DFT results

According to DFT (PBEsol), InAuB₂C₂ in P-3m1 (on the lattice of LiAuB2C2) has a calculated band gap of 0.00 eV. At the r2SCAN meta-GGA level, an isolated sheet of ordered W₀.₅Mo₀.₅S₂ (-1% biaxial strain in its plane) shows an electron effective mass of 0.41 electron masses. At the DFT (PBE) level, GeSi2N4 in P21/m (+0.8% biaxial strain in the (001) plane) shows a calculated band gap of 3.40 eV. At the PET-OMat-S (machine-learned potential) level, Ta₂Nb₂TiWN₆ in P-6 shows a formation energy of -1.05 eV per atom. At the PET-OMAD-S (machine-learned potential) level, WSe3 in Imma (remark: without LO-TO splitting) shows a highest zone-center phonon of 295 cm⁻¹. At the HSE06 hybrid DFT level, Cs₂MnTe₂ in Ibam shows a magnetic moment of 1.00 μB per atom. At the PET-OMat-S (machine-learned potential) level, Pb3Si5C4Ge4 in Pm shows a lowest optical phonon at the zone centre (negative if imaginary) of 22.63 cm⁻¹. At the PBEsol+D3(BJ) level, an isolated sheet of TlGaTe₂ (remark: doubtful) shows an electron affinity of 3.58 eV. At the optB88-vdW level, Sn3GeSi2N8 in Pm (-0.75% uniaxial strain along [010]) shows an electron effective mass of 0.24 electron masses. At the PET-OMAD-S (machine-learned potential) level, orthorhombic ZnSiN2 in Pna21 shows a volume of 10.3 Å³ per atom. According to DFT (PBEsol), rock-salt ZrC has an elastic constant C44 of 155.8 GPa, a Poisson's ratio (Hill average) of 0.209, a longitudinal speed of sound in a polycrystal of 8.312 km/s, a transverse speed of sound in a polycrystal of 5.042 km/s and an elastic Debye temperature of 710.2 K. Measurements on it find a C44 of 159.3 GPa (cubic, single crystal, 298 K), a Poisson's ratio of 0.2 (face-centred cubic), a longitudinal speed of sound of 8.24 km/s (298 K) and a Debye temperature of 690 K (NaCl type, from elastic constants). At the revPBE level, Mg₂Zn in P-62m shows a density of states within about 0.2 eV of the Fermi level of 0.355 states/eV per atom and an energy relative to the P-6m2 structure of -22.08 meV/atom.